First-principles data

We ran r2SCAN on I substituting for Te in NiIn2Te4 [I-4] (1 in 20) and found that its cell parameter a is 6.122 Å, its length of lattice vector c is 12.48 Å and its relative change in mean atomic volume is 4.067 %. We ran r2SCAN on a neutral N-on-C antisite (next to 6 Mo) in CrMo3C2N2 [P3m1] (32-atom cell) and found that its average outward relaxation of the first-neighbor shell around the defect is 0.005 Å and its greatest distance moved by any host atom is 0.017 Å. We ran PET-MAD-S 1.6 (machine-learned potential) on RhAg3Zn4 [P4/mmm, tetragonal] and found that its ΔH_f is -0.17 eV atom⁻¹. We ran rVV10+SOC on ScTiPt [P-62m, hexagonal] and found that its average volume per atom is 18.9 Å^3/atom.